Simulation summary

rev-vdW-DF2 run on C15 ScAl2 (Fd-3m) (remark: not checked against measurements) finished: Gibbs free energy of formation at 200 °C (harmonic approximation) = -0.473 eV/atom, Gibbs free energy of formation at 300 °C (harmonic approximation) = -0.469 eV/atom, Gibbs free energy of formation at 400 °C (harmonic approximation) = -0.464 eV/atom
rev-vdW-DF2 on r2SCAN+rVV10 geometries run on one Ti adatom on free-standing monolayer 1H-MoS2 with one Mo replaced by Nb (remark: not checked against measurements; assumes that the spin changes freely) finished: barrier to cross the sheet from its landing position = 3.05 eV
B2GP-PLYP-D3(BJ)//ωB97X-D3(BJ) run on gaseous Ta(O)H, name: hydridooxotantalum (remark: not checked against measurements; spin-contaminated) finished: anion vertical detachment energy = 1.23 eV
r2SCAN+rVV10 with HSE06 band edges run on α-GeTe (R3m), As on Ge's site (remark: spin-orbit coupling matters here, and is left out; this method missed its lab check) finished: (0/+) donor level above the valence band = 0.61 eV, (0/+) donor level below the conduction band = 0.11 eV
transition-state theory on optB88-vdW//r2SCAN+rVV10 run on Si(110):H with one Si–H bond per top-layer atom, reaction Si-H* + PCl3 → Si-PCl2* + HCl, 1.25 nm² supercell, gas pressure 10 Pa (remark: r2SCAN+rVV10 missed its lab check on sticking probabilities; with estimated vibrations) finished: log10(r_net / s⁻¹) per site at 150 °C, competing reactions neglected = -16.7, log10(r_net / s⁻¹) per site at 250 °C, competing reactions neglected = -13.4, log10(r_net / s⁻¹) per site at 350 °C, competing reactions neglected = -11.1, log10(r_net / s⁻¹) per site at 450 °C, competing reactions neglected = -9.4
r2SCAN+rVV10 run on Ti(NMe2)4 adsorbed on 4H-SiC(0001), with one H on each top Si atom, undissociated, 1.02 molecules/nm² (remark: not checked against measurements) finished: E_ads (negative for stable adsorption) = -0.54 eV
LAK + Landauer transport run on C11b MoSi2 (112)[1-10] symmetric tilt GB with Al on Mo sites, areal solute density 4.89 atoms/nm² (remark: the same calculation in r2SCAN missed its lab check on pure metals' clean boundaries; may not be converged; sensitive to the cell, as the crystal has few channels) finished: added area-specific resistance vs. the undoped boundary = -3.8 fΩ m², AR = 12.5 fΩ m², 1 − T̄ (T̄ = mean electron transmission probability) = 59.4 %, conductance per area from the Landauer formula = 0.04733 ×10¹⁵ S/m²
r2SCAN+rVV10 run on AlN in the flat-layer P6_3/mmc-type hexagonal structure (planarity imposed), with Zn on 25% and Si on 25% of cation sites, stress-free, Al24Zn12Si12N48 SQS supercell, one configuration finished: volume per cation = 19.73 Å³, axial ratio c/a = 1.306